First-principles data

Crystal & Space group & Functional & Bulk modulus K [GPa] \\
\hline
Hg2CdZnS4 & I-42m & r²SCAN & 64 \\